Computed values

Sr32Mg15SiP32 [Cm]
functional: LAK
volume: 27.2 Å³/atom